Computed values

GGA-PBEsol gives copper gallium ditelluride (No. 166) an electronic density of states near the Fermi level (within about 0.2 eV) of 0.576 states/eV per atom, an average Fermi velocity of 7.468 10⁵ m/s, an intraband plasma frequency ωp (isotropic average) of 6.680 eV, an unscreened plasma energy in the basal plane of 6.604 eV, a free-carrier plasma energy in the c direction of 6.830 eV and a ρ0λ averaged over transport directions of 9.395 10⁻¹⁶ Ω m².

GGA-PBEsol gives MgHf4InN2 (P-6m2) an electronic density of states near the Fermi level (within about 0.2 eV) of 0.414 states/eV per atom, a Voigt–Reuss–Hill shear modulus of 84.35 GPa, a Young's modulus (Voigt–Reuss–Hill average) of 209.4 GPa, a C11 of 260.9 GPa, a C12 of 63.53 GPa and a C13 of 89.16 GPa.

HSEsol gives Pd₂B (No. 58) (uniaxial [001] strain of +2%, laterally clamped) an electronic density of states near the Fermi level (within about 0.2 eV) of 0.209 states/eV per atom, an E(ε) − E(0) of 4.183 meV per atom and a uniaxial stress σ (positive in tension) of 5.165 GPa.

DFT-LDA predicts that CdSc₃C (No. 221) has an electronic density of states near the Fermi level (within about 0.2 eV) of 1.421 states/eV per atom.

GGA-PBEsol gives IrCuSn₄ (No. 123) an electronic density of states near the Fermi level (within about 0.2 eV) of 0.361 states/eV per atom, an intraband plasma frequency ωp (isotropic average) of 5.162 eV, an unscreened plasma energy in the basal plane of 4.882 eV, a ρ0λ averaged over transport directions of 15.76 10⁻¹⁶ Ω m², a ρλ figure of merit for basal-plane transport of 17.70 10⁻¹⁶ Ω m² and a ρλ product along [001] of 12.93 10⁻¹⁶ Ω m².

r²SCAN predicts that HfTi₂ZrN₄ (No. 156) has an electronic density of states near the Fermi level (within about 0.2 eV) of 0.337 states/eV per atom.

SCAN gives Nb₃Al₅ (No. 42) an electronic density of states near the Fermi level (within about 0.2 eV) of 0.630 states/eV per atom.

HSE predicts that NbSi (Fm-3m) has an electronic density of states near the Fermi level (within about 0.2 eV) of 0.540 states/eV per atom and an average Fermi velocity of 6.762 10⁵ m/s.

rVV10 predicts that CoNi₂Ga (No. 123) has an electronic density of states near the Fermi level (within about 0.2 eV) of 1.123 states/eV per atom, an average Fermi velocity of 1.966 10⁵ m/s, a spin polarization near the Fermi level of -73.54 % and a max. atomic spin moment ms of 1.272 μB.

HSE predicts that Ge₉C (No. 160) (uniaxial [0001] strain of +1.6%, laterally clamped) has an electronic density of states near the Fermi level (within about 0.2 eV) of 0.053 states/eV per atom, an E(ε) − E(0) of 3.077 meV per atom and a uniaxial stress σ (positive in tension) of 2.916 GPa.

SG4 gives NbMoRuPt (No. 40) an electronic density of states near the Fermi level (within about 0.2 eV) of 0.928 states/eV per atom.

GGA-PBEsol gives BaRhAu₂ (No. 166) (at the lattice parameters of BaRhCu₂) an electronic density of states near the Fermi level (within about 0.2 eV) of 0.687 states/eV per atom, an average Fermi velocity of 3.904 10⁵ m/s, an intraband plasma frequency ωp (isotropic average) of 4.067 eV, an unscreened plasma energy in the basal plane of 4.575 eV, a free-carrier plasma energy in the c direction of 2.787 eV and a ρ0λ averaged over transport directions of 13.30 10⁻¹⁶ Ω m².

HISS predicts that ScRhAu₂ (No. 123) has an electronic density of states near the Fermi level (within about 0.2 eV) of 0.128 states/eV per atom.

r²SCAN gives A15 Ta₃Au (ε_biax = -1% in the (001) plane) an electronic density of states near the Fermi level (within about 0.2 eV) of 1.381 states/eV per atom, an E(ε) − E(0) of 5.133 meV per atom and a mean in-plane stress (negative in compression) of -4.762 GPa.

vdW-DF-cx gives tantalum disulphide (No. 164) (at the lattice parameters of TaSe₂) an electronic density of states near the Fermi level (within about 0.2 eV) of 0.589 states/eV per atom and an average Fermi velocity of 4.702 10⁵ m/s.

LDA+SOC gives Sc₃CuIn₂Al₃ (No. 189) an electronic density of states near the Fermi level (within about 0.2 eV) of 0.534 states/eV per atom.